{"compound": "SrIr2CuGa4", "space_group": "R-3m", "system": "(11-20) surface, 10.6 Å film", "method": "HSE06", "remark": "doubtful: it includes the strain energy of another functional's geometry", "surface energy σ [J/m^2]": 1.05}
{"compound": "LiFeSn2O6", "space_group": "C2/c", "system": "(001) surface, 11.0 Å film", "method": "PBEsol", "remark": "not the ground state", "surface energy σ [J/m^2]": 1.08}